crystal; symmetry; functional; result
Bi2Ge2S5; P-3m1; r2SCAN with spin–orbit coupling; "VB spin splitting 0.00 meV; valence-band spin-splitting strength α_v 0.00 eV Å; magnitude of the conduction-band spin splitting 0.00 meV; spin-splitting coefficient α_CB 0.00 eV Å"
CaIr2P2; P3_221; r²SCAN; electron band mass 1.00 m_0